Calculated properties

r2SCAN predicts that SrAu5Al [I-4m2] has an electrons per atom (filled shells, Au 5d) of 9.7, a band centre from the Fermi level (filled shells, Au 5d) of -4.68 eV, an electrons per atom (filled shells, Al 3p) of 2.5 and a band centre from the Fermi level (filled shells, Al 3p) of -3.94 eV.
r2SCAN gives tetragonal SrRhZn2Ga [P4/mmm, No. 123] an electrons per atom (filled shells, Ga 4p) of 2.7 and a band centre from the Fermi level (filled shells, Ga 4p) of -2.64 eV.